According to DFT (r2SCAN), cubic InNiScZn (F4̄3m, no. 216) has a mass per unit volume of 7.274 g/cm3, an average nearest-neighbour interatomic distance of 2.761 Å, a cell length a of 6.376 Å and a ⟨d_NN⟩ (Zn site, 8-fold coordination) of 2.761 Å.
According to DFT (r2SCAN), cubic Co₄CuNi (F4̄3m, no. 216) has a mass per unit volume of 8.578 g/cm3, an average nearest-neighbour interatomic distance of 2.434 Å, a cell length a of 6.520 Å and a ⟨d_NN⟩ (Cu site, 16-fold coordination) of 2.733 Å.
At the DFT (r2SCAN) level, hexagonal MgPt₂Zn₃ (P6/mmm, no. 191) shows a mass per unit volume of 10.49 g/cm3, an average nearest-neighbour interatomic distance of 2.636 Å, a cell length a of 5.118 Å, a lattice constant c of 4.259 Å and a ⟨d_NN⟩ (Pt site, 6-fold coordination) of 2.592 Å.
According to DFT (r2SCAN), monoclinic GaIn₃Se₂Y₄ (Pm, no. 6) has a mass per unit volume of 6.138 g/cm3, an average nearest-neighbour interatomic distance of 2.830 Å, a cell length a of 7.531 Å, a cell parameter along the b axis of 4.339 Å, a lattice constant c of 8.080 Å and an angle β between the conventional lattice vectors a and c of 108.1 °.
According to DFT (PBEsol), monoclinic Cu₂Fe₂STe₃ (C2, no. 5) (remark: not the ground state) has a mass per unit volume of 6.420 g/cm3, an average nearest-neighbour interatomic distance of 2.303 Å, a cell length a of 11.26 Å, a cell parameter along the b axis of 6.064 Å, a lattice constant c of 5.335 Å and an angle β between the conventional lattice vectors a and c of 111.9 °.
At the r2SCAN+rVV10 level, trigonal Ge₂S₃Te (P3m1, no. 156) shows a mass per unit volume of 4.730 g/cm3, an average nearest-neighbour interatomic distance of 2.511 Å, a cell length a of 3.440 Å, a lattice constant c of 12.64 Å and a mean first-shell distance ⟨R⟩ for the Ge site of 2.408 Å.
According to DFT (r2SCAN), orthorhombic C₃Ca₂ (Pnnm, no. 58) has a mass per unit volume of 2.266 g/cm3, an average nearest-neighbour interatomic distance of 1.791 Å, a cell length a of 5.577 Å, a cell parameter along the b axis of 6.937 Å, a lattice constant c of 4.402 Å and an average distance between Ca and its 5 nearest neighbours of 2.546 Å.
At the DFT (r2SCAN) level, tetragonal NTa₂Zr (P4/nmm, no. 129) shows a mass per unit volume of 12.60 g/cm3, an average nearest-neighbour interatomic distance of 2.306 Å, a cell length a of 3.323 Å, a lattice constant c of 11.15 Å and a mean first-shell distance ⟨R⟩ for the Ta site of 2.757 Å.
At the DFT (PBEsol) level, orthorhombic BiGeLu (Cmcm, no. 63) shows a mass per unit volume of 10.65 g/cm3, an average nearest-neighbour interatomic distance of 2.919 Å, a cell length a of 4.403 Å, a cell parameter along the b axis of 15.66 Å, a lattice constant c of 4.128 Å and a ⟨d_NN⟩ (Lu site, 12-fold coordination) of 3.230 Å.
According to hybrid DFT (HSE06), trigonal Bi₂Li₅Rb (P3m1, no. 156) has a mass per unit volume of 4.091 g/cm3, an average nearest-neighbour interatomic distance of 2.855 Å, a cell length a of 4.834 Å, a lattice constant c of 10.79 Å and a ⟨d_NN⟩ (Rb site, 11-fold coordination) of 3.894 Å.
At the DFT (r2SCAN) level, monoclinic Ba₂C₄CaCdO₁₂ (Pm, no. 6) shows a mass per unit volume of 4.204 g/cm3, an average nearest-neighbour interatomic distance of 1.529 Å, a cell length a of 6.577 Å, a cell parameter along the b axis of 5.212 Å, a lattice constant c of 8.021 Å and an angle β between the conventional lattice vectors a and c of 106.6 °.
According to DFT (r2SCAN), orthorhombic Al₂Cd₃GaIr₆ (Cmmm, no. 65) has a mass per unit volume of 14.86 g/cm3, an average nearest-neighbour interatomic distance of 2.631 Å, a cell length a of 4.276 Å, a cell parameter along the b axis of 12.82 Å, a lattice constant c of 6.583 Å and an average distance between Al and its 8 nearest neighbours of 2.576 Å.